Computed values

Formula	System	Theory	Remark	⁶⁷Zn C_Q [MHz]
amorphous InGaZnO4 (cooled at 3 K/ps)	Zn atom (bonded to 4 O; 2.80 Å from the defect) at an O vacancy (charge +2; the missing O was bonded to 3 In; nearest metals In at 2.2 Å, In at 2.3 Å, In at 2.4 Å, Zn at 2.8 Å and Ga at 3.4 Å)	LAK on r2SCAN geometries	such values missed their lab check; a learned potential made the glass; includes a lasting rearrangement of the glass	19.2